{"compound": "ordered AlP₀.₅As₀.₅", "space_group": "R-3m", "method": "GFN1-xTB (tight binding)", "remark": "without LO-TO splitting", "highest-frequency Γ mode without LO–TO splitting [cm^-1]": 273}
{"compound": "TaNbC2", "space_group": "P-4m2", "method": "r²SCAN", "remark": "without LO-TO splitting", "highest-frequency Γ mode without LO–TO splitting [cm^-1]": 721}
{"compound": "TiRh₂In", "space_group": "Fm-3m", "method": "GGA-PBEsol", "remark": "without LO-TO splitting", "highest-frequency Γ mode without LO–TO splitting [cm^-1]": 205}
{"compound": "Ga2AlN3", "space_group": "I-4m2", "method": "GGA-PBEsol", "remark": "without LO-TO splitting", "highest-frequency Γ mode without LO–TO splitting [cm^-1]": 735}